Calculated properties

[r2SCAN+rVV10] hydroxylated monoclinic HfO2(-111) surface bearing 2.3 terminal OH and 2.3 bridging OH per nm², reaction O-H* + SiBr4 → O-SiBr3* + HBr (first ligand exchange), 1.31 nm² cell (remark: charges from the smooth valence density): Bader charge Q_B (reacting O, TS) = -1.50 e, Bader charge Q_B (reacting H, TS) = 0.66 e, Bader charge Q_B (reacting Si, TS) = 2.60 e, Bader charge Q_B (reacting Br, TS) = -0.60 e